- Cs3Pu2Cl9 [R-3c]: r2SCAN+U site-resolved magnetic moment (Pu) 4.66 μ_B
- HfTi2Sn [Cmcm]: DFT-r2SCAN Drude plasma energy ħΩ_p 1.55 eV, root-mean-square Fermi velocity 2.19 ×10⁵ m/s, figure of merit ρ_0λ 47.6 ×10⁻¹⁶ Ω m², min. plasma freq. 1.14 eV, maximum plasma energy ħω_p 1.81 eV, ρλ along the most favorable axis 36.5 ×10⁻¹⁶ Ω m²
- C6H4INS2 [P212121]: r2SCAN+rVV10 magnitude of e²qQ/h at the I site 343 MHz, position of the highest-frequency peak in the iodine NQR spectrum 99.6 MHz
- CsAg2Cl3 [Immm]: r2SCAN+rVV10 volume 27.5 Å^3/atom
- LaMgNi2 [Pnma]: DFT-r2SCAN CIELAB lightness 81, a* 0.00, color parameter b* 1, chroma C* 1
- Nb6WPt [I4/mmm]: DFT-r2SCAN number of electrons in occupied 4d states per Nb atom 4.2, occupied Nb 4d band centre relative to E_F -2.09 eV, number of electrons in occupied 5d states per W atom 5.0, occupied W 5d band centre relative to E_F -2.13 eV, number of electrons in occupied 5d states per Pt atom 8.7, occupied Pt 5d band centre relative to E_F -4.41 eV
- SrPdBi [P-6m2]: r2SCAN+rVV10 Pd–Bi nearest-neighbor distance 2.74 Å, Sr–Pd nearest-neighbor distance 3.46 Å
- CrCoRh2 [Pmmm]: DFT-r2SCAN Cr-3d N(E_F) per eV per Cr atom 0.74, Co-3d N(E_F) per eV per Co atom 0.74, Rh-4d N(E_F) per eV per Rh atom 0.66